Calculated properties

Compound, Symmetry, System, experiment, Theory, Remark, Electron work function [eV]
Sn2AuRh(10-10) slab, "P-3m1, #164", 10.8 Å thin film, -, r2SCAN meta-GGA, -, 4.41
V5Ti(1 1 0) slab, "C2/m, #12", 7.3 Å thin film, -, r2SCAN+rVV10, -, 3.92
Al2Zr3(1 0 0) slab, "P4_2/mnm, #136", 15.2 Å thin film, -, vdW-DF2, -, 3.92
VSe2, -, "Cl substituting for Se in a sheet, 1 in 24", -, r2SCAN meta-GGA, -, 5.26
WUC2(0 0 1) slab, "Pnma, #62", 16.5 Å thin film, -, LDA+SOC, -, 5.06
Pt2Co(10-10) slab, "P-62m, #189", 18.9 Å thin film, -, HSE06 hybrid DFT, doubtful, 5.01
Sn4AuCo2(10-11) slab, "R-3m, #166", 10.7 Å thin film, -, SCAN+rVV10, -, 4.51
Ba2MgAu, -, "(110) film, about 8 Å thick (on the ordered crystal's own axes)", -, DFT-LDA, -, 2.70
SnGa6(1 0 1) slab, "P4/nbm, #125", 9.4 Å thin film, -, SCAN+rVV10, -, 4.35
Cu5AgCo(11-20) slab, "R3m, #160", 5.2 Å thin film, -, r2SCAN meta-GGA, -, 4.32
titanium(II) selenide, -, "film, in (11-20) orientation,, ~8 Å thick", -, DFT (PBEsol), -, 3.81
Hf4C3N, -, "film, in (110) orientation,, t_film ≈ 11 Å, surface ∥ parent {100}_cubic, outermost C → Ge", -, rev-vdW-DF2, -, 4.57
Sn3Ni2, -, "film, in (0001) orientation,, ~11 Å thick, outermost Ni replaced by Au", -, r2SCAN meta-GGA, -, 4.28
Al2Cu2Ag3(11-20) slab, "R3m, #160", 5.6 Å thin film, -, r2SCAN meta-GGA, -, 4.02
Pd2Mo(0001) slab, "R-3m, #166", 6.7 Å thin film, -, rVV10, -, 4.54
V2Ti(1 1 0) slab, "I4/mmm, #139", 4.3 Å thin film, -, DFT (PBEsol), -, 4.50
Ti2Ge, -, "film, in (10-10) orientation,, ~12 Å thick", -, mBEEF, -, 4.21
ReB2-type ruthenium diboride(10-10) slab, -, 7.5 Å thin film, -, MGGAC, -, 4.91
ZnNi2PdSc4(10-10) slab, "R-3m, #166", 3.9 Å thin film, -, DFT (PBEsol), -, 3.06
AlB2-type hafnium diboride(10-11) slab, -, 6.4 Å thin film, HfB2 (P6/mmm): work function = 3.85 eV, DFT (PBEsol), -, 4.20
Ir2BaBAs(1 0 0) slab, "I4mm, #107", 9.9 Å thin film, -, DFT (PBEsol), -, 3.78
Sn, P63/mmc, "(0001) surface, 15.1 Å film, hydrogen-capped", -, WC, -, 4.45
PbCa(1 1 0) slab, "P4/mmm, #123", 12.6 Å thin film, -, r2SCAN+rVV10, -, 3.33
AlB2, P6/mmm, "(10-11) surface, 10.2 Å film", -, r2SCAN+D3(BJ)-ATM, doubtful, 4.28